- CdPbHg6Se8 (space group Pm): DFT-HSE06 calculated bandgap energy 0.5 eV
- InPt$_3$Mg$_4$ (space group P4/mmm, no. 123): DFT-r2SCAN average DOS within approximately ±0.2 eV of the Fermi level 0.296 states/eV per atom
- Ruddlesden-Popper FeSr$_2$O$_4$, spins up-up-down-down: OFR2 total magnetic moment per atom 0.0 μ_B/atom
- Zn$_3$Mg$_4$O$_7$ (space group R$\bar{3}$m, no. 166), R-3m order with 29% unlike pairs: BLYP enthalpy of formation -2.3 eV/atom